We ran PBE0-D3(BJ) on gaseous SbH and found that its distance from the central Sb to the ligand H atom is 1.716 Å, its IAO atomic charge at the Sb centre is 0.08 e and its Q_Bader of the central Sb is 0.33 e. When gaseous SbHBr2⁺ (doublet, rearranged, cation of: dibromohydridoantimony) is calculated with ωB97X-D3(BJ), the internuclear separation R(Sb–H) is 3.239 Å and the minimum interatomic separation between Sb and Br is 2.401 Å. When gaseous SbHCl2⁺ (doublet, rearranged, cation of: dichlorohydridoantimony) is calculated with ωB97X-D3(BJ), the internuclear separation R(Sb–H) is 3.122 Å and the minimum interatomic separation between Sb and Cl is 2.259 Å. We ran ωB97X-D3(BJ) on gaseous SbH2Br (name: bromodihydridoantimony) and found that its Sb–H interatomic distance (central atom to ligand) is 1.702 Å, its internuclear separation R(Sb–Br) is 2.491 Å, its Br–Sb–H angle is 94 degrees and its θ_H-Sb-H is 91 degrees. When gaseous SbH2 (name: antimony dihydride) is calculated with ωB97X-D3(BJ), the Sb–H interatomic distance (central atom to ligand) is 1.703 Å and the θ_H-Sb-H is 91 degrees. We ran ωB97X-D3(BJ) on gaseous SbH2(NCO)⁺ (doublet, cation of: dihydrido(isocyanato)antimony) and found that its Sb–H interatomic distance (central atom to ligand) is 1.685 Å, its internuclear separation R(Sb–N) is 1.933 Å, its θ_H-Sb-H is 110 degrees, its minimum bond angle θ(H–Sb–N) is 102 degrees and its maximum H–Sb–N valence angle is 106 degrees. When gaseous SbH2(tBu) is calculated with PBE0-D3(BJ), the distance from the central Sb to the ligand H atom is 1.713 Å, the distance from the central Sb to the ligand C atom is 2.198 Å, the IAO atomic charge at the Sb centre is 0.37 e and the Q_Bader of the central Sb is 0.95 e. When gaseous SbH⁻ (doublet, anion of: antimony monohydride) is calculated with ωB97X-D3(BJ), the internuclear separation R(Sb–H) is 1.726 Å. We ran PBE0-D3(BJ) on gaseous SbH2F and found that its distance from the central Sb to the ligand H atom is 1.716 Å, its distance from the central Sb to the ligand F atom is 1.921 Å, its IAO atomic charge at the Sb centre is 0.82 e and its Q_Bader of the central Sb is 1.39 e. When gaseous SbHBr⁻ (singlet, anion of: bromohydridoantimony) is calculated with ωB97X-D3(BJ), the internuclear separation R(Sb–H) is 1.718 Å, the internuclear separation R(Sb–Br) is 2.611 Å and the Br–Sb–H angle is 92 degrees. We ran ωB97X-D3(BJ) on gaseous SbH2(SH)⁺ (doublet, cation of: dihydrido(sulfanyl)antimony) and found that its Sb–H interatomic distance (central atom to ligand) is 1.678 Å, its internuclear separation R(Sb–S) is 2.324 Å, its θ_H-Sb-H is 107 degrees, its minimum bond angle θ(H–Sb–S) is 103 degrees and its maximum H–Sb–S valence angle is 107 degrees.